compound & symmetry & system & method & remark & result \\
\hline
ZrPtGe & F$\bar{4}$3m & - & DFT-PBE & - & m$_e$* 1.12 m_e \\
InAl2N2As & I-4m2 & - & PBE+D3 & doubtful: it includes the strain energy of another functional's geometry & ΔH$_f$ -0.37 eV per atom \\
YB6 & Pm-3m & +0.75% biaxial strain in the (111) plane & DFT-r2SCAN & - & density of electronic states g(E) within roughly 0.2 eV on either side of the Fermi level 0.118 states/eV per atom; strain energy 0.578 meV atom⁻¹; average in-plane stress (tensile positive) 1.437 GPa \\
Li$_4$Au$_2$AlPb & R3m & - & PET-OMAD-S (machine-learned potential) & - & lowest zone-centre optic mode frequency (negative when imaginary) 44.85 cm⁻¹ \\
Hf5CAs4 & R-3m & - & DFT-PBEsol & - & density of electronic states g(E) within roughly 0.2 eV on either side of the Fermi level 0.375 states/eV per atom \\
NbMoRu$_3$Co$_3$ & Pm & - & SevenNet-l3i5 (machine-learned potential) & without LO-TO splitting & highest-frequency Γ mode without LO–TO splitting 243 cm⁻¹ \\
GeO & P4/nmm & - & r²SCAN+SOC & - & m$_h$* (harmonic average over directions) 1.336 m_e \\
ScInAlN$_3$ & Imm2 & - & DFT-r2SCAN & - & m$_h$* (harmonic average over directions) 0.522 m_e \\
Hf$_2$NbTi$_3$C$_6$ & C2/m & -3.6% biaxial strain in the (001) plane & DFT-PBE & - & calculated band gap 0.00 eV \\
ordered GaTe$_{0.25}$Se$_{0.75}$ & P3m1 & -2.4% uniaxial strain along [11-20] & PBE0@PBE & - & calculated E$_g$ (direct) 1.896 eV \\
MgVPCl & P4/mmm & -1.5% biaxial strain in the (001) plane & DFT-PBEsol & - & total magnetic moment per atom 0.00 μB per atom \\
BaSr$_2$Zr$_3$O$_9$ & P$\bar{3}$m1 & on the lattice of BaSr2Ti3O9 & DFT-r2SCAN & - & lowest zone-centre optic mode frequency (negative when imaginary) -232.3 cm⁻¹ \\